Simulation summary

* Pbcn HfO2 (111) slab in vacuum (5 cation layers), indexed on a 4.9 × 5.7 × 5.2 Å cell, at +1.5% biaxial strain, bare: one-shot HSE06 on r2SCAN+rVV10 orbitals and geometries (remark: not checked against measurements; the k-mesh can miss a band edge) electron affinity (from the bulk band edge, mean of both faces) 2.05 eV
* isolated slab with 5 metal-atom layers built from bulk P21/c Hf0.5Zr0.5O2 in the (-111) orientation, Hf and Zr in alternate planes, with 1 × (O replaced by 2 F) on each face per 44 Å² cell: one-shot HSE06 on r2SCAN+rVV10 orbitals and geometries (remark: not checked against measurements; the k-mesh can miss a band edge) electron affinity (from the bulk band edge, face with the higher vacuum level) 2.70 eV, electron affinity (from the bulk band edge, face with the lower vacuum level) 2.61 eV
* a free-standing (101) film of 5 cation layers cut from tetragonal (P42/nmc) ZrO2, indexed on a 3.6 × 3.6 × 5.2 Å cell, at +3% biaxial strain, bare: r2SCAN+rVV10 (remark: not checked against measurements; it may have no barrier to the lower form; only metastable; the k-mesh can miss a band edge) electron affinity (from the bulk band edge, mean of both faces) 2.83 eV